First-principles data

o-hafnium oxide (space group Pca2_1), Y on the Hf site, M_tot = 1 μ_B at q = 0, M_tot = 0 μ_B at q = -1; DFT-HSE06 (remark: the same atoms are lower as another defect; the host itself traps this carrier about as well); (0/-) defect level above the top of the valence band: 0.60 eV; (0/-) defect level below the bottom of the conduction band: 5.49 eV